- Ti$_4$Cu$_2$AlPt$_3$ [Amm2, orthorhombic]: SOGGA11 (remark: doubtful: it includes the strain energy of another functional's geometry) E$_{mix}$ (ref. Ti$_2$CuAl$_2$ and Ti$_2$CuPt$_2$, both I4mm) -51.04 meV/atom